Compound; Space group; Case; Method; Remark; Result; lab value
SiSSe; P-1, triclinic; substitutional O impurity at the S site (OS), site fraction 1/12; rVV10; -; substitution energy -2.3 eV; -
Ti2IrAl3; P63/mmc, hexagonal; substitutional Ag impurity at the Ir site (AgIr), site fraction 1/6; DFT-r2SCAN; -; substitution energy 2.2 eV; -
Mg2Al2Se5; P-3m1, trigonal; freestanding sheet, layer number N = 1; GW (G₀W₀@PBEsol); -; calculated smallest direct gap 2.990 eV; -
MnSn2O2Cl2; C2/m, monoclinic; freestanding sheet, 2 monolayers; DFT (LDA); not the ground state; magnetic moment 0.7 μB per atom; -
rhombohedral ScCuO2; -; substitutional As impurity at the O site (AsO), dopant: As, 7.14%; DFT-r2SCAN; -; "net spin moment of the cell 1 μB; largest spin moment on one atom 0.253 μB"; -
B2 MnPd; Pm-3m; Co substituting for Pd, 1 in 16; PBEsol+DMFT; -; "largest lasting moment of a d shell in the paramagnet 3.907 μB; largest instantaneous moment of a d shell 3.993 μB"; -
RbAgHgSe2 (010) surface; C2/m, monoclinic; 6.6 Å slab; DFT-HSE06; -; electron affinity 2.9 eV; -
La4PdPt7Ag2Ga6; I-42m, tetragonal; -; DFT-PBEsol; -; "density 11.47 g/cm³; mean distance to the nearest neighbour 2.655 Å; mean distance from Pd to its 4 nearest neighbours 2.510 Å; mean distance from Pt to its 4 nearest neighbours 2.595 Å"; -
Fe6AlGa; Amm2; -; DFT-PBEsol; -; "density of states within about 0.4 eV of the Fermi level 0.862 states/eV per atom; spin polarisation near the Fermi level -8.85 %; largest spin moment on one atom 2.149 μB; energy of mixing from Fe3Ga and Fe3Al in the P63/mmc structure 2.548 meV/atom"; -
η-Ti3N2; R-3m; C substituting for N, 1 in 14; MACE-MPA-0 (machine-learned potential); -; substitution energy 1.8 eV; -
NiTi2O5; Cmcm, orthorhombic; substitutional N impurity at the O site (NO) (next to 1 Ni and 3 Ti), site fraction 1/30; DFT-r2SCAN; -; "calculated widest gap near the Fermi level 0.766 eV; calculated gap between filled and empty levels 0.463 eV"; -
CaLaCo4P4 (101) surface; P4/mmm, tetragonal; 10.6 Å slab; vdW-DF-C09; -; "density of states within about 0.2 eV of the Fermi level 0.757 states/eV per atom; spin polarisation near the Fermi level 6.82 %; largest spin moment on one atom 0.181 μB"; -
Ca3WN3; P63/m; C substituting for N, 1 in 12; DFT-r2SCAN; -; density of states within about 0.4 eV of the Fermi level 0.350 states/eV per atom; -
vanadium aluminium carbide MAX phase; P63/mmc, hexagonal; substitutional Br impurity at the C site (Br_C), site fraction 1/8; DFT-HSE06; doubtful: it includes the strain energy of another functional's geometry; substitution energy 6.2 eV; -
ScHf3Al8; Cm, monoclinic; substitutional Tl impurity at the Al site (TlAl) (site 2 of 4), site fraction 1/24; DFT-r2SCAN; -; "lattice constant a 9.160 Å; lattice constant b 5.289 Å; lattice constant c 9.189 Å; mean distance from the doped site to its 6 nearest neighbours 2.717 Å; change in volume per atom 1.260 %"; -
LiBaGaP2 (100) surface; C2/m, monoclinic; 10.8 Å slab; DFT-r2SCAN; -; electron affinity 2.5 eV; -
Chevrel-phase EuMo6Se8; -; -; HSE03; -; largest spin moment on one atom 6.897 μB; -
SrAg2Zn; R3m, rhombohedral; -; DFT (LDA); -; "elastic constant C13 30.41 GPa; elastic constant C33 65.60 GPa; elastic constant C44 18.22 GPa; Poisson's ratio (Hill average) 0.331; longitudinal speed of sound in a polycrystal 3.520 km/s; transverse speed of sound in a polycrystal 1.770 km/s"; -
UReB3; P63/mmc, hexagonal; substitutional Zr impurity at the U site (ZrU), site fraction 1/12; DFT-HSE06; -; density of states within about 0.4 eV of the Fermi level 0.288 states/eV per atom; -
Ca2MgPd3As4; P-4m2, tetragonal; -; optB88-vdW; -; density of states within about 0.4 eV of the Fermi level 0.361 states/eV per atom; -
Cd3Zn2SeTe4; Cm, monoclinic; -; B1WC; -; calculated band gap 1.4 eV; -
ordered Ta0.2Nb0.8 (001) surface; I4/m, tetragonal; 4.9 Å slab; DFT-HSE06; -; calculated band gap 0.0 eV; -
AlB2-type hafnium diboride (11-20) surface; -; 6.3 Å slab; DFT (LDA); -; calculated band gap 0.0 eV; bulk HfB2 (P6/mmm): band gap 0 eV (a metal, no gap)
VPtGa; I4mm, tetragonal; -; HSEsol; -; "density of states within about 0.2 eV of the Fermi level 0.535 states/eV per atom; mean Fermi velocity 3.017 10⁵ m/s"; -
Ag4In (10-11) surface; R-3m, rhombohedral; 5.1 Å slab; DFT-r2SCAN; -; work function 4.1 eV; -
orthorhombic silver gallium disulfide; -; substitutional Sb impurity at the S site (SbS) (site 2 of 2), site fraction 1/16; DFT (LDA); -; "net spin moment of the cell 1 μB; largest spin moment on one atom 0.517 μB"; -
Ca2MnO3; Immm, orthorhombic; -; DFT-HSE06; -; magnetic moment 0.8 μB per atom; -
TaNb2Mo3Co15Pt3; P1, triclinic; -; DFT-PBEsol; -; calculated band gap 0.0 eV; -
laitakarite (Bi4Se2S); -; neutral Bi-on-Se antisite defect (BiSe), 28 atoms/cell; DFT-r2SCAN; -; density of states within about 0.4 eV of the Fermi level 0.198 states/eV per atom; -
Pt2ZnGe2 (10-10) surface; P-3m1, trigonal; 11.2 Å slab; DFT-PBEsol; doubtful; density of states within about 0.2 eV of the Fermi level 0.378 states/eV per atom; -
In2SbTe; P4/mmm, tetragonal; -; DFT-HSE06; -; calculated band gap 0.0 eV; -
La2Ni2Sn (100) surface; P4/mbm, tetragonal; 7.5 Å slab; DFT-r2SCAN; doubtful; density of states within about 0.2 eV of the Fermi level 0.716 states/eV per atom; -